First-principles data

With PBEsol+SOC, we obtain for a thin film exposing the (0001) face of Ti3Mo2 (thickness ≈ 9 Å, indexed as {111} in the underlying cubic cell, V substituted for the outermost Ti) a net spin moment of 0.2 μ_B/atom.
With PBEsol, we obtain for the (001) surface of Hf3Ni2Zn9 [Immm] (10.9 Å film) a vacuum work function of 3.8 eV.
Calculations on the neutral In self-interstitial (In_i) in hexagonal Y6RhIn2 [#189] (calculated in a cell of 27 atoms) with v2-sregTM yield a DOS within ~0.4 eV of EF of 1.106 states/eV per atom.
Calculations on a monoclinic LiFeSi2O6(110) slab [#15] (12.6 Å thick film) with PBEsol (remark: not the ground state) yield an IP of 6.4 eV.
Calculations on a tetragonal NdRh2Ge2(100) slab [#139] (4.1 Å thick film) with PBEsol+SOC yield a DOS within ~0.2 eV of EF of 2.963 states/eV per atom, a largest on-site spin moment of 3.135 Bohr magnetons and a largest absolute orbital contribution to an atom's magnetic moment of 4.087 Bohr magnetons.
With r2SCAN+rVV10, we obtain for tetragonal Hf2AgZn2 [#127] an atomic volume of 18 A^3/atom.
With PBEsol+DMFT, we obtain for trigonal NiAu2Ga2 [#156] a largest paramagnetic-state d-shell local moment at long times of 0.057 Bohr magnetons, an instantaneous d-shell moment (maximum over sites) of 0.975 Bohr magnetons and a m*/m_band of 1.163.
With PBEsol, we obtain for the (001) surface of Sc2GaSn3 [I41/amd] (22.6 Å film) a vacuum work function of 4.1 eV.
With r2SCAN+SOC, we obtain for a neutral missing Pb atom (v_Pb) (site 1 of 4) in triclinic Pb3SSe2 [#2] (24-atom supercell, referenced to the pure elements) (remark: doubtful: it includes the strain energy of another functional's geometry) an E_f of 2.2 eV.
With r²SCAN, we obtain for orthorhombic In3Ag5 [#38] a D_calc of 9.534 g cm⁻³, an average distance from each atom to its closest neighbor of 2.931 Å, a length of lattice vector a of 4.744 Å, a b-axis length of 6.137 Å, a c-axis lattice parameter of 10.57 Å and an average distance from Ag to its 12 nearest neighbors of 3.004 Å.
Calculations on a monoclinic Zn2VO4(100) slab [#12] (15.2 Å thick film) with PBEsol yield an E_surf of 0.5 J m-2.
Calculations on a hexagonal Sc3Pd2Al3Si(10-10) slab [#189] (18.4 Å thick film) with r²SCAN yield an average distance from each atom to its closest neighbor of 2.658 Å, a vertical distance between the film's topmost and bottommost nuclei of 16.93 Å and a shortest interatomic contact of 2.553 Å.
Calculations on neutral antisite Ni on the Cu sublattice (Ni_Cu) (site 2 of 2) in tetragonal Ti2IrNiCu2Al2 [#115] (32-atom supercell, referenced to the pure elements) with PBEsol yield an E_f of -0.5 eV.
With r²SCAN, we obtain for orthorhombic LaBiTe [#62] an atomic volume of 33 A^3/atom.
With PET-OMat-S+D3(BJ) (machine-learned potential), we obtain for La substituting for Y in YSc2In3N6 [P4/mmm] (1 in 4) an energy of substitution of 2.1 eV.
With HSE06, we obtain for a neutral missing F atom (v_F) (site 1 of 3) in orthorhombic Mn3ZnF8 [#21] (calculated in a cell of 36 atoms) (remark: not the ground state) a calculated width of the largest electronic gap close to EF of 1.592 eV, a calculated ε(lowest unoccupied) − ε(highest occupied) of 1.544 eV, a net spin magnetization integrated over the cell of 44 Bohr magnetons and a largest on-site spin moment of 4.493 Bohr magnetons.
With PBEsol, we obtain for a neutral Ag vacancy in ScAgSnS4 [Imma] (28-atom cell, from the pure elements) an E_f of 1.2 eV.
With r²SCAN, we obtain for a substitutional Al impurity at the Si site (Al_Si) in monoclinic Sc4SiAsS2 [#10] (1/4 substitution) an energy of substitution of 1.8 eV.
Calculations on Cu2ZnGa2Se2S3 [Cm] with PBEsol yield an E_f of -0.6 eV atom⁻¹.
Calculations on monoclinic ordered W0.4Mo0.6S2 [#8] with SevenNet-0+D3(BJ) (machine-learned potential) yield a compression modulus of 70 GPa.
With rSCAN, we obtain for the (010) surface of Al2O3 [P21/c] (12.0 Å film) (remark: doubtful: it includes the strain energy of another functional's geometry) an E_surf of 1.4 J m-2. In experiments on Al2O3 (phase not stated), the mean surface energy is 0.905 J/m² (face).
Calculations on the (100) surface of Zr4NbN4 [I4/m] (7.1 Å film) with r2SCAN+D3(BJ)+SOC (remark: doubtful: it includes the strain energy of another functional's geometry) yield an E_surf of 2.5 J m-2.
With HSE06, we obtain for S substituting for O (site 2 of 2) in a sheet of CoSb2O3Br2 (1 in 12) (remark: not the ground state; doubtful) a CBM depth below vacuum of 3.7 eV.
Calculations on Ni5Al [Pmmn] with HSE06 (remark: doubtful: it includes the strain energy of another functional's geometry) yield an E_f of -0.3 eV atom⁻¹.